PbCdOCl₂ (C2/m, monoclinic) was studied in DFT (r2SCAN), where its magnetization M equals 0.00 Bohr magnetons per atom. Within hybrid DFT (HSE06), Lu3TaO4N2 (P21/c) is found to have a magnetization M of 0.00 Bohr magnetons per atom. Within DFT (r2SCAN), Li₉(CN₂)₄(N₃) (I4̄, tetragonal) is found to have a magnetization M of 0.00 Bohr magnetons per atom. Within HSEsol, CsAlPoTe (Fmmm) is found to have a magnetization M of 0.00 Bohr magnetons per atom. Li₃CdNb₂O₄ (R3̄m, rhombohedral) was studied in DFT (r2SCAN), where its magnetization M equals 0.00 Bohr magnetons per atom. Within DFT (PBE), TiTa₂Os₄RhB₂ (P4/mbm, tetragonal) is found to have a magnetization M of 0.00 Bohr magnetons per atom. AcTh2PS4 (Pna21) was studied in r²SCAN+rVV10, where its magnetization M equals 0.00 Bohr magnetons per atom. Within DFT (r2SCAN), Li₂MnAgP₂ (P4̄m2, tetragonal) is found to have a magnetization M of 0.67 Bohr magnetons per atom. Within DFT (r2SCAN), Mg2ScO2(BO3) (P2/m) is found to have a magnetization M of 0.00 Bohr magnetons per atom. VO (vanadium monoxide) (P6₃/mmc, hexagonal) was studied in DFT (r2SCAN), where its magnetization M equals 1.50 Bohr magnetons per atom. Within DFT (r2SCAN), CaPd₂AuBi (P4/nmm, tetragonal) is found to have a magnetization M of 0.00 Bohr magnetons per atom. USi (Pnma) was studied in DFT (r2SCAN), where its magnetization M equals 1.70 Bohr magnetons per atom. Within r²SCAN+rVV10, RbCa(OH)₃ (R3c, rhombohedral) is found to have a magnetization M of 0.00 Bohr magnetons per atom. Tl₂MgCl₄ (I4̄2m, tetragonal) was studied in r²SCAN+rVV10, where its magnetization M equals 0.00 Bohr magnetons per atom. Within DFT (r2SCAN), NiS (P42/m) is found to have a magnetization M of 0.00 Bohr magnetons per atom. Within r²SCAN+rVV10, ThPbBi (P4/nmm) is found to have a magnetization M of 0.00 Bohr magnetons per atom. Within DFT (PBE), SbOF (Ibam) is found to have a magnetization M of 0.00 Bohr magnetons per atom. Within r²SCAN+rVV10, Li2LuYTe4 (P-3m1) is found to have a magnetization M of 0.00 Bohr magnetons per atom. Gd2Sc2OsCl4 (Cc) was studied in DFT (r2SCAN), where its magnetization M equals 0.00 Bohr magnetons per atom. BaVS₃ (barium vanadium sulfide) (P4/mmm, tetragonal) was studied in DFT (r2SCAN), where its magnetization M equals 0.00 Bohr magnetons per atom. (N₃S₄)(NO₃) (Fmm2, orthorhombic) was studied in r²SCAN+D4, where its magnetization M equals 0.00 Bohr magnetons per atom. Tb₅OsIr (Cc, monoclinic) was studied in DFT (r2SCAN) (remark: 4f moments left out), where its magnetization M equals 0.00 Bohr magnetons per atom. Na₃TaTe₄ (P4̄3m, cubic) was studied in r²SCAN+rVV10, where its magnetization M equals 0.00 Bohr magnetons per atom. Within r²SCAN+rVV10, RbAu₂PS₄ (I222, orthorhombic) is found to have a magnetization M of 0.00 Bohr magnetons per atom.